| Formula | Symmetry | Case | Theory | Remark | Result |
|---|---|---|---|---|---|
| NbSi2 | P6222 | free-standing 0.65 nm diameter [0001] nanowire, 15 atoms per repeat, as Nb5Si10, 300 K, current along the wire | PBEsol on rescaled r2SCAN geometries | not checked against measurements; partly reconstructed from the ideal cut | ballistic conductance at -0.2 eV relative to the Fermi level 2.67 G₀; ballistic conductance at -0.1 eV relative to the Fermi level 2.94 G₀; ballistic conductance at +0.1 eV relative to the Fermi level 3.00 G₀; ballistic conductance at +0.2 eV relative to the Fermi level 2.17 G₀ |
| cubic cobalt metal | Fm-3m | freestanding nanowire (growth direction [111], diameter 0.56 nm), 14 atoms per repeat, 300 K, current along the wire | RPBE on rescaled PBEsol geometries | not checked against measurements; a lower magnetic state may have been missed; very sensitive to the Fermi level | ballistic conductance at -0.2 eV relative to the Fermi level 1.79 G₀; ballistic conductance at -0.1 eV relative to the Fermi level 1.31 G₀; ballistic conductance at +0.1 eV relative to the Fermi level 3.51 G₀; ballistic conductance at +0.2 eV relative to the Fermi level 3.60 G₀ |
| cubic copper | Fm-3m | freestanding nanowire (growth direction [110], diameter 0.48 nm), 4 atoms per repeat, 300 K, current along the wire | r2SCAN meta-GGA | not checked against measurements | Sharvin conductance 3.00 G₀; area-normalized ballistic conductance 1.29 ×10¹⁵ S/m²; bulk-normalized ballistic conductance per area 1.09; conductivity normalised by its bulk value at the same constant τ 1.12 |
| Ag | Fm-3m | free-standing 0.78 nm diameter [110] nanowire, 8 atoms per repeat, 300 K, current along the wire | PBEsol + non-self-consistent spin-orbit coupling on rescaled r2SCAN geometries | not checked against measurements | Sharvin conductance 5.98 G₀; area-normalized ballistic conductance 0.998 ×10¹⁵ S/m²; bulk-normalized ballistic conductance per area 1.08; conductivity normalised by its bulk value at the same constant τ 1.03 |
| cubic scandium trialuminide | Pm-3m | freestanding nanowire (growth direction [100], diameter 0.92 nm), 16 atoms per repeat, as Al12Sc4, 300 K, current along the wire | r2SCAN meta-GGA | not checked against measurements; very sensitive to the Fermi level | ballistic conductance at -0.2 eV relative to the Fermi level 5.14 G₀; ballistic conductance at -0.1 eV relative to the Fermi level 5.27 G₀; ballistic conductance at +0.1 eV relative to the Fermi level 3.77 G₀; ballistic conductance at +0.2 eV relative to the Fermi level 5.60 G₀ |
| hexagonal elemental ruthenium | P63/mmc | freestanding nanowire (growth direction [0001], diameter 0.49 nm), 6 atoms per repeat, 300 K, current along the wire | RPBE on rescaled r2SCAN geometries | not checked against measurements | Sharvin conductance 3.83 G₀; area-normalized ballistic conductance 1.53 ×10¹⁵ S/m²; bulk-normalized ballistic conductance per area 0.925; conductivity normalised by its bulk value at the same constant τ 0.621; relative contribution of the majority spin channel to the total ballistic conductance 39 % |
| orthorhombic platinum monosilicide | Pnma | freestanding nanowire (growth direction [010], diameter 0.86 nm), 14 atoms per repeat, as Pt7Si7, 300 K, current along the wire | PBEsol + non-self-consistent spin-orbit coupling on rescaled r2SCAN geometries | not checked against measurements; partly reconstructed from the ideal cut | Sharvin conductance 3.12 G₀; area-normalized ballistic conductance 0.417 ×10¹⁵ S/m²; bulk-normalized ballistic conductance per area 1.02; conductivity normalised by its bulk value at the same constant τ 0.638 |
| cubic molybdenum | Im-3m | freestanding nanowire (growth direction [111], diameter 0.86 nm), 10 atoms per repeat, 300 K, current along the wire | PBEsol + non-self-consistent spin-orbit coupling on rescaled r2SCAN geometries | not checked against measurements; functionals differ widely on its moments; the k-mesh may miscount a channel | Sharvin conductance 11.1 G₀; area-normalized ballistic conductance 1.52 ×10¹⁵ S/m²; bulk-normalized ballistic conductance per area 1.19; conductivity normalised by its bulk value at the same constant τ 0.672 |
| Os | P63/mmc | free-standing 0.48 nm diameter [10-10] nanowire, 6 atoms per repeat, 300 K, current along the wire | r2SCAN meta-GGA | not checked against measurements; magnetic here, unlike the bulk, perhaps spuriously | ballistic conductance at -0.2 eV relative to the Fermi level 2.99 G₀; ballistic conductance at -0.1 eV relative to the Fermi level 2.92 G₀; ballistic conductance at +0.1 eV relative to the Fermi level 2.18 G₀; ballistic conductance at +0.2 eV relative to the Fermi level 1.96 G₀ |
| cubic elemental tantalum | Im-3m | freestanding nanowire (growth direction [100], diameter 1.32 nm), 25 atoms per repeat, 300 K, current along the wire | r2SCAN meta-GGA | not checked against measurements; magnetic here, unlike the bulk, perhaps spuriously; functionals differ widely on its moments | ballistic conductance at -0.2 eV relative to the Fermi level 23.3 G₀; ballistic conductance at -0.1 eV relative to the Fermi level 23.9 G₀; ballistic conductance at +0.1 eV relative to the Fermi level 21.7 G₀; ballistic conductance at +0.2 eV relative to the Fermi level 20.5 G₀ |
| hexagonal tantalum(III) nitride | P-6m2 | freestanding nanowire (growth direction [0001], diameter 0.87 nm), 16 atoms per repeat, as Ta8N8, 300 K, current along the wire | r2SCAN meta-GGA | not checked against measurements; magnetic here, unlike the bulk, perhaps spuriously; another spin state competes | Sharvin conductance 3.78 G₀; area-normalized ballistic conductance 0.490 ×10¹⁵ S/m²; bulk-normalized ballistic conductance per area 20.8; conductivity normalised by its bulk value at the same constant τ 34.0; relative contribution of the majority spin channel to the total ballistic conductance 34 % |
| cubic iridium | Fm-3m | freestanding nanowire (growth direction [111], diameter 0.57 nm), 12 atoms per repeat, 300 K, current along the wire | r2SCAN meta-GGA | not checked against measurements; magnetic here, unlike the bulk, perhaps spuriously; functionals differ widely on its moments | Sharvin conductance 2.13 G₀; area-normalized ballistic conductance 0.644 ×10¹⁵ S/m²; bulk-normalized ballistic conductance per area 0.341; conductivity normalised by its bulk value at the same constant τ 0.105; relative contribution of the majority spin channel to the total ballistic conductance 48 % |
| TaAs | I41md | free-standing 0.44 nm diameter [100] nanowire, 3 atoms per repeat, as TaAs2, 300 K, current along the wire | PBEsol on rescaled r2SCAN geometries | not checked against measurements; the relaxation wasn't fully converged; very sensitive to the Fermi level | Sharvin conductance 1.67 G₀; area-normalized ballistic conductance 0.867 ×10¹⁵ S/m²; bulk-normalized ballistic conductance per area 21.4; conductivity normalised by its bulk value at the same constant τ 17.7; relative contribution of the majority spin channel to the total ballistic conductance 98 % |
| cubic rhodium monosilicide | P213 | freestanding nanowire (growth direction [111], diameter 0.45 nm), 10 atoms per repeat, as Rh5Si5, 300 K, current along the wire | r2SCAN meta-GGA | not checked against measurements; partly reconstructed from the ideal cut; very sensitive to the Fermi level | ballistic conductance at -0.2 eV relative to the Fermi level 0.184 G₀; ballistic conductance at -0.1 eV relative to the Fermi level 1.42 G₀; ballistic conductance at +0.1 eV relative to the Fermi level 1.74 G₀; ballistic conductance at +0.2 eV relative to the Fermi level 2.01 G₀ |
| WSi2 | I4/mmm | free-standing 0.77 nm diameter [001] nanowire, 27 atoms per repeat, as W9Si18, 300 K, current along the wire | r2SCAN meta-GGA | not checked against measurements; magnetic here, unlike the bulk, perhaps spuriously; not relaxed again in its lowest spin state; another spin state competes; the k-mesh may miscount a channel | ballistic conductance at -0.2 eV relative to the Fermi level 7.20 G₀; ballistic conductance at -0.1 eV relative to the Fermi level 7.84 G₀; ballistic conductance at +0.1 eV relative to the Fermi level 5.06 G₀; ballistic conductance at +0.2 eV relative to the Fermi level 4.39 G₀ |
| tetragonal tantalum monophosphide | I41md | freestanding nanowire (growth direction [110], diameter 0.65 nm), 10 atoms per repeat, as Ta5P5, 300 K, current along the wire | r2SCAN meta-GGA | not checked against measurements; partly reconstructed from the ideal cut | ballistic conductance at -0.2 eV relative to the Fermi level 3.96 G₀; ballistic conductance at -0.1 eV relative to the Fermi level 3.94 G₀; ballistic conductance at +0.1 eV relative to the Fermi level 2.73 G₀; ballistic conductance at +0.2 eV relative to the Fermi level 2.53 G₀ |
| Al | Fm-3m | free-standing 1.58 nm diameter [111] nanowire, 85 atoms per repeat, 300 K, current along the wire | r2SCAN meta-GGA | not checked against measurements | ballistic conductance at -0.2 eV relative to the Fermi level 22.2 G₀; ballistic conductance at -0.1 eV relative to the Fermi level 21.0 G₀; ballistic conductance at +0.1 eV relative to the Fermi level 16.1 G₀; ballistic conductance at +0.2 eV relative to the Fermi level 18.1 G₀ |
| cubic zirconium(III) nitride | Fm-3m | freestanding nanowire (growth direction [100], diameter 0.78 nm), 18 atoms per repeat, as Zr9N9, 300 K, current along the wire | r2SCAN meta-GGA | not checked against measurements | Sharvin conductance 5.49 G₀; area-normalized ballistic conductance 0.901 ×10¹⁵ S/m²; bulk-normalized ballistic conductance per area 0.858; conductivity normalised by its bulk value at the same constant τ 0.726 |
| WC | P-6m2 | free-standing 1.33 nm diameter [0001] nanowire, 38 atoms per repeat, as W19C19, 300 K, current along the wire | PBEsol on rescaled r2SCAN geometries | not checked against measurements; partly reconstructed from the ideal cut; functionals differ widely on its moments; the k-mesh may miscount a channel | Sharvin conductance 11.2 G₀; area-normalized ballistic conductance 0.624 ×10¹⁵ S/m²; bulk-normalized ballistic conductance per area 2.54; conductivity normalised by its bulk value at the same constant τ 1.71 |
| cubic cobalt monosilicide | P213 | freestanding nanowire (growth direction [110], diameter 0.81 nm), 30 atoms per repeat, as Co15Si15, 300 K, current along the wire | RPBE on rescaled r2SCAN geometries | not checked against measurements | ballistic conductance at -0.2 eV relative to the Fermi level 1.80 G₀; ballistic conductance at -0.1 eV relative to the Fermi level 0.867 G₀; ballistic conductance at +0.1 eV relative to the Fermi level 1.62 G₀; ballistic conductance at +0.2 eV relative to the Fermi level 1.62 G₀ |
| W | Im-3m | free-standing 0.43 nm diameter [110] nanowire, 4 atoms per repeat, 300 K, current along the wire | PBEsol + non-self-consistent spin-orbit coupling on rescaled r2SCAN geometries | not checked against measurements | Sharvin conductance 3.00 G₀; area-normalized ballistic conductance 1.65 ×10¹⁵ S/m²; bulk-normalized ballistic conductance per area 2.01; conductivity normalised by its bulk value at the same constant τ 1.19 |
| cubic cobalt monoaluminide | Pm-3m | freestanding nanowire (growth direction [100], diameter 0.96 nm), 18 atoms per repeat, as Al9Co9, 300 K, current along the wire | GGA-PBEsol | not checked against measurements | ballistic conductance at -0.2 eV relative to the Fermi level 8.20 G₀; ballistic conductance at -0.1 eV relative to the Fermi level 7.52 G₀; ballistic conductance at +0.1 eV relative to the Fermi level 6.67 G₀; ballistic conductance at +0.2 eV relative to the Fermi level 6.61 G₀ |
| cubic AlIr | Pm-3m | freestanding nanowire (growth direction [111], diameter 0.57 nm), 10 atoms per repeat, as Al5Ir5, 300 K, current along the wire | r2SCAN meta-GGA | not checked against measurements | ballistic conductance at -0.2 eV relative to the Fermi level 0.349 G₀; ballistic conductance at -0.1 eV relative to the Fermi level 1.62 G₀; ballistic conductance at +0.1 eV relative to the Fermi level 2.52 G₀; ballistic conductance at +0.2 eV relative to the Fermi level 2.95 G₀ |
| hexagonal molybdenum monophosphide | P-6m2 | freestanding nanowire (growth direction [0001], diameter 0.76 nm), 10 atoms per repeat, as Mo5P5, 300 K, current along the wire | RPBE on rescaled r2SCAN geometries | not checked against measurements; functionals differ widely on its moments | ballistic conductance at -0.2 eV relative to the Fermi level 3.84 G₀; ballistic conductance at -0.1 eV relative to the Fermi level 3.61 G₀; ballistic conductance at +0.1 eV relative to the Fermi level 2.50 G₀; ballistic conductance at +0.2 eV relative to the Fermi level 2.58 G₀ |